Lu2LaYB16 (space group Pm) by DFT (PBEsol) → avg. distance from La to its 18 NNs 2.831 Å, avg. distance from Y to its 18 NNs 2.810 Å